Computed values

When C4H7BrINTe2 (Cc, No. 9) is calculated with hybrid DFT (HSE06), the minimum first-shell distance around H is 1.085 Å and the distance from H to its farthest first-shell neighbor is 1.095 Å.